Calculated properties

Calculations on a (110)-oriented orthorhombic beryllium silicon nitride surface (Pna2_1, orthorhombic) with DFT (r2SCAN) yield an ionisation energy of 5.49 eV.